bare Cu(100), reaction [C6H6N]* + Hf(NMe2)4 → NMe2* + [C6H6N]Hf(NMe2)3 (Hf(NMe2)4 = tetrakis(dimethylamido)hafnium) at a full inhibitor layer of aniline (bound by aniline → C6H6N* + ½ H2; 3.9 per nm²), 1.01 nm² cell by rev-vdW-DF2//r2SCAN+rVV10 (remark: not checked against measurements; a surface atom is drawn up, over an unknown barrier) => ΔE_rxn (separated reactants → adsorbed products) 0.99 eV
wurtzite CoO(0001) with 5.7 bridging OH per nm² (a model of native cobalt oxide), reaction C4H12NSi* + H2 → C4H13NSi + H* at a full inhibitor layer of bis(dimethylamino)dimethylsilane (bound by SiMe2(NMe2)2 + H* → SiC4H12N* + C2H7N; 2.8 per nm²), 1.40 nm² cell by HSE06-D3(BJ)//r2SCAN+rVV10 (remark: r2SCAN+rVV10 missed its lab check on layers' densities and losses) => ΔE_rxn (separated reactants → adsorbed products) 1.04 eV, reaction energy including product desorption, relative to the separated reactants 1.93 eV, by-product desorption energy 0.89 eV